formula & case & functional & remark & result \\
\hline
initially unpassivated rhodium (111) surface with bromine adsorbed to an areal density of 4.0 atoms/nm² & reaction HBr(g) → Br(surface) + 1/2 H2(g), cell area 0.75 nm² & RPBE//r²SCAN+rVV10 & r2SCAN+rVV10 missed its lab check; r2SCAN+rVV10's magnetism here may be an artefact & integral reaction energy at this coverage, averaged from zero coverage -1.07 eV \\
Ge(110), with one H on each top Ge atom, after adsorbing 0.7 HCl per nm² & reaction HCl(g) → HCl(surface, split or whole), 1.36 nm² cell & RPA@PBEsol//r²SCAN+rVV10 & r2SCAN+rVV10 missed its lab check on metals; a rebuilt layer, which a real surface needn't reach & integral reaction energy at this coverage, averaged from zero coverage 0.02 eV \\
initially unpassivated palladium (111) surface with fluorine adsorbed to an areal density of 15.3 atoms/nm² & reaction 1/2 F2(g) → F(surface), cell area 0.79 nm² & rev-vdW-DF2//r²SCAN+rVV10 & r2SCAN+rVV10 missed its lab check; a rebuilt layer, which a real surface needn't reach; its electronic state is in doubt; r2SCAN+rVV10's magnetism here may be an artefact & integral reaction energy at this coverage, averaged from zero coverage -1.95 eV; ΔEr averaged over the coverage interval starting at 11.5 nm⁻² and ending at this coverage -1.89 eV \\
TiSi2(C54)(001), rearranged from the bare surface, at 15.3 adsorbed F per nm² & reaction F(g) → F(surface), cell area 1.57 nm² & rev-vdW-DF2//r²SCAN+rVV10 & not checked against measurements; a rebuilt layer, which a real surface needn't reach & integral reaction energy at this coverage, averaged from zero coverage -5.32 eV \\
W(110) precovered with 0.5 ML O in threefold hollow sites (2×1), with 10.6 F/nm² then adsorbed & reaction HF(g) → F(surface) + 1/2 H2(g), cell area 1.13 nm² & rev-vdW-DF2//r²SCAN+rVV10 & r2SCAN+rVV10 missed its lab check; a rebuilt layer, which a real surface needn't reach & integral reaction energy at this coverage, averaged from zero coverage -0.78 eV \\
N-covered InP(110) at a coverage of 1.4 N atoms/nm², starting from the clean surface & reaction NH3(g) → N(surface) + 3/2 H2(g), cell area 1.47 nm² & r²SCAN+rVV10 & this method missed its lab check on metals; a rebuilt layer, which a real surface needn't reach; this coverage is unstable against its neighbours, or a lower structure was missed & integral reaction energy at this coverage, averaged from zero coverage 1.60 eV \\
initially bare tetragonal SrTiO3(001), SrO-ended, after adsorbing 7.4 HBr per nm² & reaction HBr(g) → HBr(surface, split or whole), 1.21 nm² cell & RPA@PBEsol//r²SCAN+rVV10 & not checked against measurements; a rebuilt layer, which a real surface needn't reach & integral reaction energy at this coverage, averaged from zero coverage -1.88 eV \\
I-exchanged Si(110):H (one H per top Si atom) with 9.6 H per nm² converted to I & reaction H(surface) + HI(g) → I(surface) + H2(g), cell area 1.25 nm² & r²SCAN+rVV10 & this method missed its lab check on metals; a rebuilt layer, which a real surface needn't reach & integral reaction energy at this coverage, averaged from zero coverage -0.51 eV; ΔEr averaged over the coverage interval starting at 7.2 nm⁻² and ending at this coverage -0.09 eV \\
Br-covered ZrN(100) at a coverage of 2.4 Br atoms/nm², starting from the clean surface & reaction 1/2 Br2(g) → Br(surface), cell area 0.84 nm² & rev-vdW-DF2//r²SCAN+rVV10 & not checked against measurements & integral reaction energy at this coverage, averaged from zero coverage -2.73 eV; ΔEr averaged over the coverage interval starting at 1.2 nm⁻² and ending at this coverage -2.63 eV \\
GaN(10-10):NH2,H (one NH2 per top Ga, one H per top N) with 1.0 NH2 nm⁻² → Br & reaction NH2(surface) + 1/2 Br2(g) → Br(surface) + 1/2 N2(g) + H2(g), cell area 0.99 nm² & rev-vdW-DF2//r²SCAN+rVV10 & not checked against measurements & integral reaction energy at this coverage, averaged from zero coverage -0.74 eV \\
initially unpassivated iridium (111) surface with oxygen adsorbed to an areal density of 1.3 atoms/nm² & reaction H2O(g) → O(surface) + H2(g), cell area 0.76 nm² & r²SCAN+rVV10 & this method missed its lab check & integral reaction energy at this coverage, averaged from zero coverage 0.49 eV \\
fluorinated m-HfO2 (001) surface, bridging F density 7.6 nm⁻², following replacement of 5.7 O nm⁻² at 2 F per O & reaction O(surface) + F2(g) → 2 F(surface) + 1/2 O2(g), cell area 1.05 nm² & RPBE//r²SCAN+rVV10 & not checked against measurements; the starting surface has a lower form & integral reaction energy at this coverage, averaged from zero coverage -3.94 eV \\